At the HSE06 hybrid DFT level, a nearest-neighbor B_{Ga}–Ca_{Ga} pair in GaN (charge 0, spin 1/2, about Cs symmetry, nucleus: Ga with 4 N at 1.92 to 2.02 Å, 5.25 Å from the atom with the most spin, mean of 2 alike) (remark: the isotropic part lacks core polarization) shows an isotropic hf interaction constant a of ⁶⁹Ga of -8.48 MHz and a ⁶⁹Ga anisotropic hyperfine parameter b (A∥ = a + 2b) of 0.68 MHz.